compound  case  functional  isotropic hyperfine coupling constant for ⁹Be [MHz]  dipolar hyperfine coupling constant T of ⁹Be (A∥ = a_iso + 2T) [MHz]  ⁹Be quadrupole coupling constant [MHz]  net spin within the atom's Voronoi cell [electrons]
2H-aluminum nitride  complex of a Be atom occupying an Al lattice site and a Ti atom occupying an Al lattice site, charge -1, spin 1/2, about Cs symmetry, nucleus: Be with 4 N at 1.81 to 1.88 Å, part of the defect, 2.86 Å from the atom with the most spin  r2SCAN on HSE06 geometries  0.27  -0.42  -0.26  0.002